DFT results

Compound	Space group	System	Functional	Remark	Result	observed
(110) m-zirconia surface	-	slab thickness = 7.3 Å	HISS	-	electron affinity 1.5 eV	ZrO2 (phase not stated): electron affinity = 2.4 eV
HfScZnAl3	R3m	-	PBEsol	-	volume 17 Å³ per atom	-
hexagonal Ga₃NiIr₂Ti₃	P6̄2m	-	r2SCAN	-	formation energy -0.8 eV per atom	-
La2Rh2Au	Cmmm	neutral Au vacancy, 25-atom cell, from the pure elements	PET-OMAD-S (machine-learned potential)	-	formation energy 1.2 eV	-
orthorhombic AlTi₂HfN	Cmcm	-	SevenNet-l3i5 (machine-learned potential)	-	bulk modulus 128 GPa	-
WTi2VC4	-	(11-20) film, about 8 Å thick	LDA	-	work function 4.2 eV	-
monoclinic Zn₃MgSeTe₃	Cm	-	BEEF-vdW	-	hole mass (harmonic mean over directions) 0.274 m_e	-
hexagonal Sn₂V	P6₂22	-	PET-OMat-S (machine-learned potential)	-	elastic constant C44 52.44 GPa; Poisson's ratio (Hill average) 0.248; longitudinal speed of sound in a polycrystal 4.277 km/s; transverse speed of sound in a polycrystal 2.476 km/s; elastic Debye temperature 302.4 K	-
Ba2Ca4Bi3F2	I4/mmm	neutral Bi vacancy (9-fold site), 33-atom cell	PBEsol	-	density of states within about 0.4 eV of the Fermi level 0.601 states/eV per atom	-
tetragonal AgCs₅O₂Te	P4/mmm	Te_{Ag}×, cell size N_atoms = 36	PBEsol	doubtful: the run may have ended in a false, metastable or unconverged electronic or spin state	calculated widest gap near the Fermi level 1.348 eV; calculated gap between filled and empty levels 0.000 eV	-
rhombohedral Cr₄V₃	R3m	Ti_{V} (site 1 of 3), 1/12 substitution	PBEsol	-	density of states within about 0.4 eV of the Fermi level 0.893 states/eV per atom	-
orthorhombic K₅H₄F	Immm	-	HSE06	-	volume 22 Å³ per atom	-
orthorhombic ordered In₀.₅Al₀.₅N	Pmm2	Cd_{In} (site 1 of 2), 1/12 substitution	AM05	doubtful: the moment doesn't fit the electron count, so bands are partly filled on this k-mesh	net spin moment of the cell 0.714 μB; largest spin moment on one atom 0.116 μB	-
rhombohedral GaIn₃AsSb₃	R3m	-	SevenNet-l3i5 (machine-learned potential)	without LO-TO splitting	highest zone-center phonon frequency 193 cm⁻¹	-
FeSi-type AlPd	-	Ru_{Pd}, 1/16 substitution	PBEsol	-	density of states within about 0.4 eV of the Fermi level 0.346 states/eV per atom	-
orthorhombic Ag₅Au₂Pd	Pbam	Ni_{Ag} (site 1 of 3), dopant: Ni, 10%	r2SCAN	-	lattice constant a 5.728 Å; lattice constant b 11.48 Å; lattice constant c 4.028 Å; mean distance from the doped site to its 12 nearest neighbours 2.820 Å; change in volume per atom -2.489 %	-
Ge6SSe4Te	P3m1	-	HSE06	-	lattice constant a 3.942 Å; lattice constant c 20.85 Å	-
rhombohedral WTaS₄	R3m	P_{S} (site 4 of 4), 1/16 substitution	r2SCAN+SOC	doubtful: it includes the strain energy of another functional's geometry	substitution energy 2.1 eV	-
orthorhombic K₂RbI₃	Immm	Cs_{K}, 1/10 substitution	r2SCAN	-	substitution energy -0.1 eV	-
Sc2PBi	R-3m	(11-20) surface, 7.6 Å film	PBEsol	-	density of states within about 0.2 eV of the Fermi level 0.583 states/eV per atom	-
TaNb2As	I-4	(110) surface, 14.5 Å film	optB88-vdW	-	density of states within about 0.2 eV of the Fermi level 0.823 states/eV per atom	-
A15 CoV₃	-	Ca_{V}, 1/24 substitution	r2SCAN	-	substitution energy 4.4 eV	-
rhombohedral LaFeO3	R-3c	-	r2SCAN	-	net magnetic moment 1.0 μB per atom	LaFeO3 (orthorhombic perovskite, Pnma): saturation moment per atom = 0.0088 μB (single crystal, in a saturating field, weak ferromagnetic moment of canted antiferromagnet)
(001) orthorhombic ZrZn₂Ge₂ surface	Cmcm	slab thickness = 3.8 Å	HSE06	-	work function 4.3 eV	-
orthorhombic Sc₂BaTe₄	Cmcm	Zr_{Sc}, 1/8 substitution	r2SCAN+rVV10	-	calculated widest gap near the Fermi level 0.236 eV; calculated gap between filled and empty levels 0.000 eV	-
monoclinic In₄AlAs₂Sb₃	Cm	-	r2SCAN	-	density 5.330 g/cm³; mean distance to the nearest neighbour 2.639 Å; lattice constant a 14.73 Å; lattice constant b 4.461 Å; lattice constant c 10.90 Å; β of the conventional cell 119.5 °	-
(112̄0) hexagonal Sc₂NS surface	P6₃/mmc	slab thickness = 6.6 Å	PBEsol	-	density of states within about 0.2 eV of the Fermi level 0.530 states/eV per atom	-
CoFe₃Ta₂	-	slab model of the (101̄0) surface, thickness t ≈ 12 Å (ordered-cell indices), Ru substitution at the outermost Fe sites	LDA	-	density of states within about 0.2 eV of the Fermi level 1.297 states/eV per atom; spin polarisation near the Fermi level -3.77 %; largest spin moment on one atom 1.474 μB	-
orthorhombic GeTiO₄	Pmmm	-	HSE06	-	formation energy -2.5 eV per atom	-
monoclinic TlRuOCl₄	C2/m	isolated sheet, 1-layer	rVV10	doubtful	density of states within about 0.2 eV of the Fermi level 0.492 states/eV per atom	-
tetragonal Rh₂FeS₄	I4₁/amd	In_{Fe}, 1/4 substitution	SCAN+rVV10	-	density of states within about 0.4 eV of the Fermi level 0.363 states/eV per atom; spin polarisation near the Fermi level -51.90 %; net spin moment of the cell 10.93 μB; largest spin moment on one atom 2.962 μB	-
FeCo2	R3m	Ir substituting for Co (16-fold site), 1 in 16	vdW-DF-cx	-	density of states within about 0.4 eV of the Fermi level 1.146 states/eV per atom; spin polarisation near the Fermi level -39.26 %; net spin moment of the cell 42.58 μB; largest spin moment on one atom 2.685 μB	-